DFT results

a-GePTeS (atomic ratio Ge:P:Te:S = 13:10:37:40) by r2SCAN+rVV10 (remark: a learned potential made the glass; the alloy has partly unmixed; this method failed its lab check; its conductivities tend to be low) -> Allen-Feldman thermal conductivity (600 K) 0.144 W/(m K)
amorphous Ge43Se36Te21 by r2SCAN+rVV10 (remark: a learned potential made the glass; this method failed its lab check; its conductivities tend to be low) -> Allen-Feldman thermal conductivity (600 K) 0.168 W/(m K)
a-Sn–Hf–Si–W–O (17.5 at.% Sn, 8.4 at.% Hf, 3.9 at.% Si, 2.6 at.% W and 67.5 at.% O) by r2SCAN+rVV10 (remark: a learned potential made the glass; this method failed its lab check; its conductivities tend to be low) -> Allen-Feldman thermal conductivity (100 K) 0.362 W/(m K), Allen-Feldman thermal conductivity (150 K) 0.483 W/(m K), Allen-Feldman thermal conductivity (200 K) 0.569 W/(m K), Allen-Feldman thermal conductivity (250 K) 0.630 W/(m K), Allen-Feldman thermal conductivity (400 K) 0.730 W/(m K), Allen-Feldman thermal conductivity (500 K) 0.762 W/(m K)
amorphous As28Ge8Se59S5 by r2SCAN+rVV10 (remark: a learned potential made the glass; this method failed its lab check; its conductivities tend to be low) -> Allen-Feldman thermal conductivity (100 K) 0.131 W/(m K), Allen-Feldman thermal conductivity (150 K) 0.139 W/(m K), Allen-Feldman thermal conductivity (200 K) 0.143 W/(m K), Allen-Feldman thermal conductivity (250 K) 0.144 W/(m K), Allen-Feldman thermal conductivity (400 K) 0.147 W/(m K), Allen-Feldman thermal conductivity (500 K) 0.147 W/(m K)
a-SbTeSe (atomic ratio Sb:Te:Se = 20:43:37) by r2SCAN+rVV10 (remark: a learned potential made the glass; this method failed its lab check; its conductivities tend to be low) -> Allen-Feldman thermal conductivity (100 K) 0.141 W/(m K), Allen-Feldman thermal conductivity (150 K) 0.147 W/(m K), Allen-Feldman thermal conductivity (200 K) 0.149 W/(m K), Allen-Feldman thermal conductivity (250 K) 0.150 W/(m K), Allen-Feldman thermal conductivity (400 K) 0.152 W/(m K), Allen-Feldman thermal conductivity (500 K) 0.152 W/(m K)
a-SiSe (atomic ratio Si:Se = 34:66) by r2SCAN+rVV10 (remark: a learned potential made the glass; this method failed its lab check; its conductivities tend to be low) -> Allen-Feldman thermal conductivity (600 K) 0.182 W/(m K)
a-SiN:H (62 at.% Si, 32 at.% N and 6 at.% H, ρ = 2.383 g/cm³) by r2SCAN+rVV10 (remark: a learned potential made the glass; this method failed its lab check; its conductivities tend to be low) -> Allen-Feldman thermal conductivity (600 K) 0.917 W/(m K)
amorphous Al65Ta35 oxide by r2SCAN+rVV10 (remark: a learned potential made the glass; this method failed its lab check; its conductivities tend to be low) -> Allen-Feldman thermal conductivity (100 K) 0.360 W/(m K), Allen-Feldman thermal conductivity (150 K) 0.534 W/(m K), Allen-Feldman thermal conductivity (200 K) 0.667 W/(m K), Allen-Feldman thermal conductivity (250 K) 0.767 W/(m K), Allen-Feldman thermal conductivity (400 K) 0.940 W/(m K), Allen-Feldman thermal conductivity (500 K) 0.998 W/(m K)
a-SiC0.493 (ρ = 2.599 g/cm³) by r2SCAN+rVV10 (remark: a learned potential made the glass; this method failed its lab check; its conductivities tend to be low) -> Allen-Feldman thermal conductivity (600 K) 1.02 W/(m K)
a-Si–Zr–La–O–N (26.5 at.% Si, 7.6 at.% Zr, 6 at.% La, 24.5 at.% O and 35.3 at.% N) by r2SCAN+rVV10 (remark: a learned potential made the glass; this method failed its lab check; its conductivities tend to be low) -> Allen-Feldman thermal conductivity (100 K) 0.362 W/(m K), Allen-Feldman thermal conductivity (150 K) 0.523 W/(m K), Allen-Feldman thermal conductivity (200 K) 0.644 W/(m K), Allen-Feldman thermal conductivity (250 K) 0.734 W/(m K), Allen-Feldman thermal conductivity (400 K) 0.894 W/(m K), Allen-Feldman thermal conductivity (500 K) 0.950 W/(m K)
a-Si–P–Al–O (22.6 at.% Si, 5.6 at.% P, 5 at.% Al and 66.8 at.% O) by r2SCAN+rVV10 (remark: a learned potential made the glass; the cells have voids; this method failed its lab check; its conductivities tend to be low) -> Allen-Feldman thermal conductivity (600 K) 1.06 W/(m K)
a-Si–Al–O–N (28.8 at.% Si, 13 at.% Al, 20.4 at.% O and 37.8 at.% N) by r2SCAN+rVV10 (remark: a learned potential made the glass; this method failed its lab check; its conductivities tend to be low) -> Allen-Feldman thermal conductivity (600 K) 1.67 W/(m K)